Calculated properties

Si(100)-(2×1), with one OH and one H on each dimer, and every OH on the same side of the row, band of the Hf-Cl stretch of Cl bonded to Hf (3 modes per cell) at the reacting site before the step O-H* + O-HfCl3* → (O)2HfCl2* + HCl (earlier: HfCl4 binds at O-H and loses Cl as HCl), 1.2 nm² cell
functional: DFT-PBEsol
mean length of the stretching bonds: 2.345 Å

alpha-Al2O3 in R-3c, interstitial Al, net spin 1 μB at charge 0 and 0 μB at charge -1, in a metastable form at charge 0
functional: DFT-HSE06
remark: such values missed their lab check
relaxation energy (charge 0, from the geometry of charge -1): 1.31 eV
Huang Rhys factor (charge 0, from the geometry of charge -1): 21
effective phonon energy (charge 0, along the 0/-1 configuration coordinate): 52 meV
relaxation energy (charge -1, from the geometry of charge 0): 1.51 eV
Huang Rhys factor (charge -1, from the geometry of charge 0): 23
effective phonon energy (charge -1, along the 0/-1 configuration coordinate): 57 meV

thermal ALD of CoSi2 with CoCp(CO)2 as the cobalt precursor, followed by SiHCl3 and finally H2, on the Co/Si termination of CoSi2(110), doses: 10 Pa for 2 s then 100 Pa for 10 s then 100 Pa for 10 s, with 5 s purges
functional: a mean-field microkinetic model on RPBE//rev-vdW-DF2 (worse than guessing on published processes)
remark: this model missed its lab check; the precursor already loosens a ligand as it lands; the model has no sink for the precursor's carbon, so any that stays limits growth; self-limited growth, off the film's composition, with solid C favoured
net Co growth per cycle (300 °C): 0.39 atoms/nm²
net Si growth per cycle (300 °C): 0.00 atoms/nm²

interstitial H near the interface of SiO2 on the polar faces of 4H-SiC (model 3), 5.0 Å into the amorphous SiO2 from interface 1, the Si face, (0001), of 4H-SiC against SiO2, bonded to 1 O at charge +1, bonded to 1 Si at charge -1, Fermi level at the VBM of 4H-SiC, against H2 molecules
functional: DFT-r2SCAN
remark: one site in one model; not checked against measurements
formation energy (charge +1): 0.12 eV
formation energy (charge 0): 2.26 eV
formation energy (charge -1): 3.27 eV

hydroxylated hexagonal La2O3(0001) at a coverage of 10.0 OH per nm², band of the La-O stretch of O bonded to Hf and three La (the higher in wavenumber of 2 such; one mode per cell) at the reacting site after the step O-H* + O-HfCl3* → (O)2HfCl2* + HCl (earlier: HfCl4 binds at O-H and loses Cl as HCl), in-plane cell area of 1.2 nm²
functional: DFT-PBEsol
remark: not checked against measurements; one of several forms of this termination; the product may have lower forms; less sure, as it couples to atoms that were held; rough, from few k-points
infrared intensity (per cell, summed over both in-plane directions): 280 km/mol

the gas-phase protolysis MoO2Cl2 + HBr → MoO2BrCl + HCl
functional: r2SCAN-D4//ωB97X-D3(BJ)
remark: the same calculation in ωB97M-V missed its lab check on activation energies
activation enthalpy at 298 K (from separated reactants, singlet path): 37.1 kJ/mol

an extra Sb atom in amorphous Ti35Al15N50, relaxed from the largest voids, mean over sites
functional: PBEsol on r2SCAN geometries
remark: not checked against measurements; a learned potential made the glass
solution energy (against bulk Sb): 1.51 eV

TiN (titanium nitride) in Fm-3m, No. 225, Sn interstitial defect
functional: RPBE on r2SCAN geometries
remark: not checked against measurements; it pushes an atom of N off its site
solution energy (against bulk Sn): 14.12 eV

Ge vacancy near the interface of pseudomorphic Si on Si0.75Ge0.25(001), 7.5 Å deep in Si0.75Ge0.25 from interface 1, site coordinated by 2 Ge and 2 Si
functional: DFT-r2SCAN
remark: one site in one model; one charge is only metastable; includes a wider rearrangement of the stack; the same calculation in HSE06 missed its lab check
transition level above valence band of Si0.75Ge0.25 (+2/+1): -0.19 eV
transition level above valence band of Si0.75Ge0.25 (+1/0): -0.03 eV

CH3 adsorbed on Al/Sc-terminated Al3Sc(111) precovered with 5.2 I per nm², 1.16 nm² cell
functional: rev-vdW-DF2
remark: this method missed its lab check on clean surfaces
adsorption energy (negative if bound): -1.88 eV
change in adsorption energy from the clean surface (positive if weaker): 0.29 eV

Ni3Si (trinickel silicide) in Pm-3m, No. 221, I bound to the Si vacancy, I coordinated by 12 Ni
functional: PBEsol on rescaled r2SCAN geometries
remark: not checked against measurements; the lowest interstitial has a host atom off its site, which may take a high barrier to reach; the whole cell distorts with the interstitial, so it may depend much on the cell's size; the small cell strains the interstitial, raising its energy
binding energy of interstitial I to the vacancy (positive if they attract, without zero-point energy): 7.25 eV
binding energy of interstitial I to the vacancy (positive if they attract, with zero-point energy from r2SCAN): 7.25 eV

bare Ti(0001), ordered monolayer of the amine C6H7N (R-NH2 → RNH2*, R = phenyl), 3.85 molecules per nm², 2 per cell
functional: rev-vdW-DF2
remark: this kind of calculation missed its lab check; r2SCAN+rVV10's magnetism here may be an artefact; such tilts were far too large; not every molecule is bonded to the surface; a ring has leant over, and binds through its carbons; without spin, though the layer may be magnetic
mean tilt of the tails from the surface normal: 81.5 degrees

bilayer of GaSe-type GaInSe2 (Se-Ga-In-Se from the bottom) on ZrSe2 in AbC AccA stacking, site letters run upward, cations lowercase and anions uppercase, layers constrained to equal in-plane lattice constants
functional: r2SCAN+rVV10
remark: not checked against measurements
valence band maximum relative to the vacuum above (at 0.14 of the way from Γ to K): -6.229 eV
share of the valence band maximum on layer 1 from the bottom: 20 %
share of the valence band maximum on layer 2 from the bottom: 80 %
conduction band minimum relative to the vacuum above (at M): -5.385 eV
share of the conduction band minimum on layer 1 from the bottom: 99 %
share of the conduction band minimum on layer 2 from the bottom: 1 %

WSi2 (tungsten disilicide) in I4/mmm, No. 139, H bound to the W vacancy, H adjacent to 1 Si, relative to the defect-free crystal and gas-phase H2, pure W as reservoir for the removed W
functional: RPBE on rescaled r2SCAN geometries
remark: not checked against measurements; vacancy energies converge slowly with the cell's size in this crystal
solution energy (without zero-point energy): 3.69 eV
solution energy (with zero-point energy from r2SCAN): 3.73 eV

α-cristobalite SiO2(101) slab bearing 4.9 single silanols (≡Si-OH) per square nanometer of surface, band of the torsion of OH bonded to Si (one mode per cell) at the reacting site after the step O-HfCl(OH)2* + H2O → O-Hf(OH)3* + HCl (earlier: HfCl4 binds at O-H and loses Cl as HCl, then H2O replaces the grafted group's Cl with OH, releasing HCl (twice)), in-plane cell area of 1.6 nm²
functional: DFT-PBEsol
remark: such values missed their lab check in r2SCAN+rVV10; the product may have lower forms
harmonic wavenumber: 870 cm-1

aminated monoclinic HfO2(001) covered with bridging NH2 (3.8 per nm²) and bridging OH (3.8 per nm²), band of the scissor of NH2 bonded to two Hf (2 modes per cell) at the reacting site before the step N-H* + MoO2Cl2 → N-MoO2Cl* + HCl, in-plane cell area of 1.1 nm²
functional: r2SCAN+rVV10
remark: such values missed their lab check in r2SCAN+rVV10
harmonic wavenumber (intensity-weighted mean): 1560 cm-1
harmonic wavenumber with D in place of H: 1148 cm-1

reaction Ir(EtCp)(cod)* → Ir(cyclo[C(CH2CH2)CHCHCHCH])(cod)* + H* on Ir(100), cod: 1,5-cyclooctadiene
functional: r2SCAN+rVV10//rev-vdW-DF2
remark: the same calculation in rev-vdW-DF2 missed its lab check
activation barrier from the adsorbed reactant: 0.41 eV
energy of the transition state relative to the gas-phase reactant: -1.82 eV

Co on 1L 1T-ZrS2 (one adsorbed atom)
functional: rev-vdW-DF2
remark: the same calculation in r2SCAN+rVV10 missed its lab check on barriers
hopping diffusion barrier in the easiest direction: 1.090 eV

gaseous IrCl(OH), name: chloro(hydroxo)iridium
functional: binary-encounter-Bethe (BEB) theory on G0W0 levels//ωB97X-D3(BJ)
remark: not checked against measurements
electron-impact ionization rate coefficient (Maxwellian electrons, kT = 2 eV): 3.1e-16 m³/s
electron-impact ionization rate coefficient (Maxwellian electrons, kT = 3 eV): 2.6e-15 m³/s
electron-impact ionization rate coefficient (Maxwellian electrons, kT = 5 eV): 1.7e-14 m³/s
electron-impact ionization rate coefficient (Maxwellian electrons, kT = 10 eV): 8.3e-14 m³/s

P_W in free-standing monolayer 2H-WSe2
functional: DFT-HSE06
remark: a lower bound, as the guest's own compounds aren't counted; not checked against measurements
formation energy when neutral (W-rich, with P from black P): 4.65 eV
formation energy when neutral (Se-rich, with P from black P): 2.71 eV

amorphous InGaZnO_x (In/Ga/Zn molar ratio 3/1/1), O atom (neighbours In at 2.12 Å (which has 5 O), In at 2.15 Å (5 O), In at 2.18 Å (6 O), In at 2.36 Å (6 O)), defect-free quenched configuration #5, spectral broadening 1 eV, measured ZnO peak used as the energy calibration standard
functional: LAK with a full core hole on r2SCAN geometries
remark: such values missed their lab check; a learned potential made the glass
onset of the O K-edge absorption (where the cross-section reaches 0.25 Mb): 531.45 eV
centroid of the O K-edge absorption (over 528 to 548 eV): 538.30 eV
peak energy of the O K-edge absorption (1st of 3 peaks): 532.9 eV
peak energy of the O K-edge absorption (2nd of 3 peaks): 539.7 eV
peak energy of the O K-edge absorption (3rd of 3 peaks): 546.5 eV

non-crystalline In-Ga oxide of metal composition In:Ga = 3:1, In atom (neighbours O at 1.99, 2.01, 2.08 and 2.13 Å; nearest metal Ga at 3.14 Å; 2.59 Å from the defect) at interstitial H (charge +1; as a hydroxyl; nearest metals Ga at 2.5 Å, In at 2.6 Å, In at 2.9 Å, In at 3.0 Å and In at 3.1 Å)
functional: HSE06 on r2SCAN geometries
remark: such values missed their lab check, which had only other elements; a learned potential made the glass
quadrupole coupling C_Q of ¹¹⁵In: -256 MHz
field-gradient asymmetry η: 0.78

zinc-blende GaP in F-43m, W on Ga's site, charge -1, atom: P with 1 W at 2.33 Å and 3 Ga at 2.36 Å, 2.3 Å from the defect
functional: DFT-r2SCAN
Bader charge of P (ground state): -0.80 e
change in the Bader charge of P (from the perfect crystal): 0.00 e

bulk crystalline CoF2 in P42/mnm, etch reaction CoF2(s) + 2 Hhfac(g) → Co(hfac)2(g) + 2 HF(g)
functional: r2SCAN+rVV10
remark: another spin state is close in energy
overall reaction energy per atom removed: 1.34 eV

vapor-phase conversion of SiCl4 and GeH3 into SiCl3 and GeH3Cl by an abstraction mechanism
functional: r2SCAN-D4//ωB97X-D3(BJ)
reaction enthalpy at 298 K: 42.2 kJ/mol

one Pb atom on free-standing monolayer 1T-HfSe2 with one Se vacancy in the upper face
functional: rev-vdW-DF2 on r2SCAN+rVV10 geometries
remark: not checked against measurements; may not be converged; assumes that the spin changes freely
barrier to pass through the sheet from where it lands (from above): 3.60 eV
barrier to pass through the sheet from where it lands (from below): 2.46 eV

reaction Mo(CH2CHCH2)Cp(CO)2* + H* → MoCp(CO)2* + CH3CHCH2* on Mo(321) precovered with 10.8 H per nm², in-plane cell area 1.67 nm²
functional: r2SCAN+rVV10//rev-vdW-DF2
remark: the same calculation in rev-vdW-DF2 missed its lab check on clean surfaces' barriers; an adsorbate's ring lies on the surface, and has nearly left its metal; the barrier may be too low, as DFT didn't follow the whole path
activation barrier from the separately adsorbed reactants: 1.05 eV

oxygen-vacancy–chlorine complex near the interface of o-Hf0.5Zr0.5O2(100) grown on a-Al2O3, in the amorphous Al2O3, 0.0 Å away from interface 1
functional: TASK
remark: one site in one model; one charge is only metastable; the same calculation in HSE06 missed its lab check
transition level above valence band of orthorhombic Hf0.5Zr0.5O2 (-2/-3): 5.60 eV

unpassivated MgO(100) surface, reaction MgCl2(CH3CN)* + 2 H* (on O) → Mg vacancy holding 2 H + MgCl2(CH3CN)(g) at a top Mg atom (originally bonded to 5 O), surface area of 1.41 nm² per cell
functional: HSE06-D3(BJ)//r2SCAN+rVV10
remark: not checked against measurements; a state may be metastable
desorption energy of the etch product: 3.08 eV

ZnO (zinc oxide) in P6_3mc, No. 186, wurtzite, uniaxial compression along [10-10], all other stress components relaxed
functional: DFT-r2SCAN
shortest Zn-O distance (among the unstrained crystal's neighbours, at the highest stress): 1.97 Å
longest Zn-O distance (among the unstrained crystal's neighbours, at the highest stress): 1.98 Å

NbAl3 (niobium trialuminide) in I4/mmm, No. 139, Au diffusion via vacancies, substituting for Al, as a complex with a vacant Al site
functional: PBEsol on r2SCAN geometries
remark: the same calculation in r2SCAN missed its lab check
activation energy of diffusion at a fixed vacancy concentration: 1.81 eV

reaction Ru(CH2CHCHCH2)(CO)3(g) + 3/8 (CH3)3CNH2(g) → Ru(s) + 11/8 CH2CHCHCH2(g) + 3/8 CH3CCH(g) + 3/2 CO2(g) + 3/8 HCN(g)
functional: CCSD(T) with measured sublimation enthalpies
reaction enthalpy at 298 K: 1.36 eV